Computed values

With PBE, we obtain for AlGa2Sb3 in P3m1 a formation energy of -0.16 eV/atom. Calculations on ZrCoBi in F-43m with PBE yield a volume of 20.1 Å³/atom. With PBEsol, we obtain for ZrTi3Si8 in C222 (-2% uniaxial strain along [100]) a density of states within about 0.4 eV of the Fermi level of 0.341 states/eV per atom, an energy relative to the unstrained cell of 6.557 meV/atom and a uniaxial stress, positive in tension of -7.027 GPa. With PBEsol, we obtain for AlGa4InN6 in P3m1 (-3% strain applied along the [0001] axis) a mean electron effective mass of 0.18 m_e. Calculations on Ga2In4P3Sb3 in Cm (ε_biax = +1.6% in the (001) plane) with MACE-MPA-0+D3(BJ) (machine-learned potential) yield an energy relative to the unstrained cell of 3.348 meV/atom and a mean in-plane stress, positive in tension of 1.195 GPa. Calculations on SnGe in Pmna (+1% biaxial strain parallel to (001), zero out-of-plane strain) with GFN1-xTB (tight binding) yield an energy relative to the unstrained cell of 2.393 meV/atom and a mean in-plane stress, positive in tension of 1.289 GPa. With PBEsol, we obtain for SrO in P63/mmc (from an initial WZ structure) a density of 4.332 g/cm³, a mean distance to the nearest neighbour of 2.446 Å, a lattice constant a of 4.237 Å, a lattice constant c of 5.110 Å and a shortest distance from Sr to another atom of 2.446 Å. Experimentally, SrO (Fm-3m) has a density of 4.9 g/cm³. With PBE+D3(BJ), we obtain for Ba4Zn2AsPBi2 in Cm (ε_biax = +1.5% in the (001) plane) a computed smallest direct gap of 0.339 eV.